{"compound": "Cs4Li4Te3Se", "space_group": "I4mm", "method": "PET-MAD-S 1.6 (machine-learned potential)", "shear modulus (Hill average) [GPa]": 10.35, "Young's modulus (Hill average) [GPa]": 25.85, "elastic constant C11 [GPa]": 38.75, "elastic constant C12 [GPa]": 1.77, "elastic constant C13 [GPa]": 11.37, "elastic constant C33 [GPa]": 27.97}
{"compound": "MgCdO2", "space_group": "R3m", "system": "under 8 GPa", "method": "SOGGA", "lowest optical phonon at the zone centre (negative if imaginary) [cm⁻¹]": 59.34}
{"compound": "Hf2AlN", "space_group": "C2/m", "method": "optB88-vdW", "density of states within about 0.4 eV of the Fermi level [states/eV per atom]": 0.347}
{"compound": "gamma-P3N5", "space_group": "Imm2", "system": "at 8 GPa", "method": "PBEsol", "theoretical band gap [eV]": 2.62, "expt.": "P3N5 (amorphous): optical gap 5.1 eV (film, approximate value)"}